GGA-PBEsol gives a (001)-oriented slab of Pt2SnBi (~15 Å thick ({10-10} of the parent hexagonal lattice), outermost Bi replaced by As) (remark: doubtful) a density of states N(E) averaged over approximately EF ± 0.2 eV of 0.523 states/eV per atom.

HSE06 gives a (001)-oriented slab of Ca3InGa (~8 Å slab cut parallel to the {110} planes of the tetragonal parent structure) a density of states N(E) averaged over approximately EF ± 0.2 eV of 0.619 states/eV per atom.

GGA-PBEsol gives In6HgTe4 (110) (P-1) (thickness t = 12.1 Å) a density of states N(E) averaged over approximately EF ± 0.2 eV of 0.260 states/eV per atom.

HSE06 predicts that a (001)-oriented slab of Fe5Co6Al (~12 Å thick ({110} of the parent cubic lattice), outermost Co replaced by Ir) has a density of states N(E) averaged over approximately EF ± 0.2 eV of 0.248 states/eV per atom, a spin polarisation of the electronic states near the Fermi level of -5.51 % and a maximum spin magnetic moment on a single atom of 3.485 μ_B.

TASK predicts that Hf2TiN (Immm) has a density of states N(E) averaged over approximately EF ± 0.2 eV of 0.422 states/eV per atom and a ⟨vF⟩ of 4.227 10⁵ m/s.

HSE06 predicts that MgAgBi (110) (F-43m) (thickness t = 11.7 Å) has a density of states N(E) averaged over approximately EF ± 0.2 eV of 0.104 states/eV per atom.

GGA-PBEsol predicts that a (110)-oriented slab of Sc2FePt (approximately 11 Å thick, with Ru on the outermost Fe sites) (remark: doubtful) has a density of states N(E) averaged over approximately EF ± 0.2 eV of 0.744 states/eV per atom.

r²SCAN gives YScRuAg (110) (P4mm) (thickness t = 11.7 Å) a density of states N(E) averaged over approximately EF ± 0.2 eV of 0.661 states/eV per atom.